Simulation summary

With r²SCAN+rVV10//rev-vdW-DF2, we obtain for Cp-to-CHCHCHCHCH conversion on Ru(0001) (both species adsorbed) (remark: not checked against measurements) a ΔrE for separately adsorbed species of -0.25 eV.

With ωB97M-V//r²SCAN+rVV10, we obtain for the reaction OH* + EtOH → OEt* + H2O (EtOH = ethanol) on hydroxylated monoclinic ZrO₂(1̄11) with 4.5 bridging OH nm⁻² (1.33 nm² cell) (remark: not checked against measurements) an energy of the adsorbed products relative to the separated reactants of -1.38 eV, a reaction energy between isolated reactants and isolated products of -0.09 eV and a reaction energy for desorption of the gaseous product of 1.30 eV.

With RPBE//rev-vdW-DF2, we obtain for the reaction CCHO* + O* → CCO* + OH* on Mo(111) (remark: not checked against measurements) a ΔrE for separately adsorbed species of 0.10 eV.

With HSE06-D3(BJ)//r²SCAN+rVV10, we obtain for the reaction AsH3 → AsH2* + H* (with the H going to the surface's N, opening one of the surface's Si-N bonds) on NH₂/NH-terminated amorphous Si₃N₄ (4.3 NH₂/nm², 4.3 NH/nm²) (1.16 nm² cell) (remark: not checked against measurements; its edge-sharing tetrahedra may be unusually reactive; one patch of a glass that a learned potential made; the slab has a lower form) an energy of the adsorbed products relative to the separated reactants of -0.28 eV.

With optB88-vdW//r²SCAN+rVV10, we obtain for the reaction Ru(cymene)(chd) → Ru(cymene)* + chd (Ru(cymene)(chd) = (1,3-cyclohexadiene)(p-cymene)ruthenium) on model SiOCH: methylated a-SiO₂, 2.8 Si-CH₃ nm⁻², 1.4 OH nm⁻² (1.45 nm² cell) (remark: not checked against measurements; one patch of a glass that a learned potential made; the slab may have a lower form) a reaction energy between isolated reactants and isolated products of 2.61 eV.

Calculations on the reaction tmeda* → CH3N(CH2)CH2CH2N(CH3)CH3* + H* on Al/Co-terminated CoAl(110) (tmeda: tetramethylethylenediamine) with RPBE//rev-vdW-DF2 (remark: not checked against measurements) yield a ΔrE for separately adsorbed species of -0.19 eV.

With optB88-vdW//rev-vdW-DF2, we obtain for HCHO* → HCO* + H* on the Al-terminated Al₃Ti(110) surface (remark: not checked against measurements) a ΔrE for separately adsorbed species of 0.53 eV.

With HSE06-D3(BJ)//r²SCAN+rVV10, we obtain for the reaction Ru(tmm)(CO)3 → Ru(tmm)(CO)2* + CO (Ru(tmm)(CO)3 = tricarbonyl(trimethylenemethane)ruthenium) at a full inhibitor layer of 3-hexyne (bound by hexyne + H* → C6H11*; 2.7 per nm²) on a-MoO₃ with 4.1 OH/nm² (Mo native oxide model) (1.46 nm² cell) (remark: not checked against measurements; one patch of a glass that a learned potential made) an energy of the adsorbed products relative to the separated reactants of 1.29 eV and a reaction energy between isolated reactants and isolated products of 1.34 eV.

With optB88-vdW//rev-vdW-DF2, we obtain for scission of CH₂NCH* into CH₂NC* and H* on the (011) face of IrSi terminated by Si (axes b < a < c) (remark: not checked against measurements) a ΔrE for separately adsorbed species of -0.01 eV.

Calculations on the reaction AsH2C(CH3)3(g) → AsHC(CH3)3* + H* (dissociative adsorption) at the two atoms of the upper terrace's last dimer (bare Si and bare Si) on clean Si(001)-(2×1) with rebonded SB steps (4.73 nm² cell) with r²SCAN+rVV10 (remark: not checked against measurements; a bare dimer is flat rather than buckled in some state; a structure isn't fully relaxed; the steps were kept buckled, though a level form with spins is lower in some methods) yield a reaction energy relative to the separated reactants of -2.52 eV.

With rev-vdW-DF2, we obtain for the elementary step CCHCHCHC* → CCHCHCC* + H* at the Al/Rh-terminated (110) surface of RhAl (remark: not checked against measurements) a ΔrE for separately adsorbed species of 0.52 eV.

Calculations on SiCl₃(ads) → SiCl₂(ads) + Cl(ads) on tetragonal MoSi₂(110) (Mo/Si termination) with RPBE//rev-vdW-DF2 (remark: not checked against measurements) yield a ΔrE for separately adsorbed species of -0.27 eV.

With rev-vdW-DF2, we obtain for the loss of one H atom from adsorbed HN(CH₃)₂ to the Co(0001) surface, leaving CH₃NHCH₂* and H* (remark: not checked against measurements) a ΔrE for separately adsorbed species of -0.05 eV.

With rev-vdW-DF2, we obtain for the loss of one H atom from adsorbed CHNC(CH₃)NC to the Rh(111) surface, leaving CNC(CH₃)NC* and H* (remark: not checked against measurements) a ΔrE for separately adsorbed species of -0.32 eV.

Calculations on the reaction Si2H6* → 2 SiH3* on Ni-terminated δ-Ni2Si(100) (axes b < a < c) with rev-vdW-DF2 (remark: not checked against measurements) yield a ΔrE for separately adsorbed species of -0.85 eV.

With r²SCAN+rVV10//rev-vdW-DF2, we obtain for Al(C₂H₅)F₂* dissociation into AlF₂* and C₂H₅* on the Al/Ni-terminated NiAl(110) surface (remark: this method puts whole depositions too far uphill) a ΔrE for separately adsorbed species of 0.73 eV.

With optB88-vdW//r²SCAN+rVV10, we obtain for the reaction O-H* + RuO4 → O-RuO3(OH)* on amorphous Ta2O5 with 4.7 OH per nm² (1.27 nm² cell) (remark: not checked against measurements; one patch of a glass that a learned potential made; the slab has a lower form) an energy of the adsorbed products relative to the separated reactants of 0.33 eV.

Calculations on the reaction MoH* → Mo* + H* on Mo/N-terminated β-Mo2N(001) with rev-vdW-DF2 (remark: this method puts whole depositions too far uphill) yield a ΔrE for separately adsorbed species of 0.17 eV.

Calculations on the reaction hfac* → CF3C(O)CC(CF3)O* + H* on Al-terminated θ-CuAl2(001) (hfac: hexafluoroacetylacetonate) with RPBE//rev-vdW-DF2 (remark: not checked against measurements; the surface itself rearranges) yield a ΔrE for separately adsorbed species of 0.80 eV.

Calculations on CH₂NH* → CH₂* + NH* on the Sc/Si-terminated ScSi(010) surface (lattice parameters c < a < b) with r²SCAN+rVV10//rev-vdW-DF2 (remark: not checked against measurements; the program warned about an electronic state) yield a ΔrE for separately adsorbed species of 0.00 eV.

Calculations on the loss of one H atom from adsorbed CH₃NHCH₂ to the Cu(111) surface, leaving CH₃NHCH* and H* with rev-vdW-DF2 (remark: not checked against measurements) yield a ΔrE for separately adsorbed species of 0.45 eV.

With RPBE//r²SCAN+rVV10, we obtain for the etch step *AlF2 + *F → AlF3(g) (the Al is an adatom, and takes F from the terrace) on (110) surface of RuAl with 1.0 terrace F per nm² (1.00 nm² cell) (remark: not checked against measurements; its electronic state is in doubt; r2SCAN+rVV10's magnetism here may be an artefact) a reaction energy including product desorption of 0.33 eV, a reaction energy with the adsorbed products as the final state of -0.57 eV, a desorption energy of the gaseous reaction product of 0.89 eV, an E(adsorbed product, lowest form found) − E(reactant state) of -0.57 eV and a negative of the adsorption energy of the gaseous product in its most stable adsorbed form found of 0.90 eV.

Calculations on scission of PH₃* into PH₂* and H* on the (011) face of PtSi terminated by Si (axes b < a < c) with rev-vdW-DF2 (remark: not checked against measurements) yield a ΔrE for separately adsorbed species of -0.89 eV.

Calculations on the reaction Cl* + H* → HCl(g) (recombinative desorption) at two neighbouring rebonded atoms at a step's foot (Ge-Cl and Ge-H) on Si(001)-(2×1) with SB steps having rebonded edges and H passivation away from the reaction site (4.73 nm² cell) with HSE06-D3(BJ)//r²SCAN+rVV10 (remark: not checked against measurements) yield a ΔE_rxn (separated products) of 2.40 eV.

Calculations on the reaction Mo(NtBu)2(NMe2)2 → Mo(NtBu)2(NMe2)* + NMe2* (Mo(NtBu)2(NMe2)2 = bis(tert-butylimido)bis(dimethylamido)molybdenum) at a full inhibitor layer of 3-hexyne (bound by hexyne → C6H9* + ½ H2; 2.8 per nm²) on clean TiN(100) (1.78 nm² cell) with r²SCAN+rVV10 (remark: not checked against measurements; a product has no bond to the surface, and might desorb; other bonds change too; the inhibitors move aside, over an unknown barrier) yield an energy of the adsorbed products relative to the separated reactants of 0.34 eV.

Calculations on SiH₂OCH₃* → SiHOCH₃* + H* on the Si-terminated NbSi₂(101̄2) surface with optB88-vdW//rev-vdW-DF2 (remark: not checked against measurements; the surface itself rearranges) yield a ΔrE for separately adsorbed species of -0.17 eV.

Calculations on the reaction N-H* + N-AlMeCl* → (N)2AlCl* + CH4 (later ligand exchange; following N-H* + AlMe2Cl → N-AlMeCl* + CH4; the grafted Al is bonded to one N and one NH2 of the surface) on AlN(10-10), with one NH2 on each top Al and one H on each top N (0.93 nm² cell) with r²SCAN+rVV10 (remark: not checked against measurements) yield a reaction energy to separated products at the most favourable site found of 0.55 eV.

Calculations on the reaction [C2H3O2]* + MoCl5 → Cl* + [C2H3O2]MoCl4* at a full inhibitor layer of acetic acid (bound by AcOH + OH* → C2H3O2* + H2O; 3.8 per nm²), less one molecule per cell, on Ru(0001) surface covered by disordered RuO₂ with 3.8 OH/nm² (Ru native-oxide model) (1.57 nm² cell) with r²SCAN+rVV10 (remark: not checked against measurements; one patch of a glass that a learned potential made; other bonds change too; the reference layer relaxed to a lower form) yield an energy of the adsorbed products relative to the separated reactants of -2.46 eV.

With rev-vdW-DF2, we obtain for the reaction Ti(N(CH3)2)Cl2* → Ti(N(CH3)2)Cl* + Cl* on Al-terminated γ-TiAl(110) (remark: this method puts whole depositions too far uphill) a ΔrE for separately adsorbed species of 0.44 eV.

With optB88-vdW//r²SCAN+rVV10, we obtain for the reaction TaCl5 → TaCl4* + Cl* at a full inhibitor layer of (dimethylamino)trimethylsilane (bound by SiMe3(NMe2) → SiC5H14N* + ½ H2; 2.0 per nm²) on bare W(110) (1.48 nm² cell) (remark: not checked against measurements; the inhibitors move aside, over an unknown barrier) an energy of the adsorbed products relative to the separated reactants of -3.00 eV.

With HSE06-D3(BJ)//r²SCAN+rVV10, we obtain for the reaction AlMe3 → AlMe2* + Me* (AlMe3 = trimethylaluminium) at a full inhibitor layer of aniline (bound by aniline + OH* → C6H6N* + H2O; 4.5 per nm²) on a-Al₂O₃ with a surface OH coverage of 7.2 per nm² (1.11 nm² cell) (remark: not checked against measurements; in the adsorbed product the ligand only bridges to the surface; one patch of a glass that a learned potential made; the slab has a lower form) an energy of the adsorbed products relative to the separated reactants of 1.37 eV.

Calculations on the etch step *OH + *OH → *O + H2O(g) (H2O forming from OH and a neighbouring OH; once the site has reacted with 2 HBr) on adsorbate-free rutile-type TiO₂(110) (1.15 nm² cell) with HSE06-D3(BJ)//r²SCAN+rVV10 (remark: not checked against measurements; sensitive to the slab's thickness; the initial surface may have a lower form) yield a reaction energy including product desorption of 2.26 eV and a reaction energy with the adsorbed products as the final state of 0.58 eV.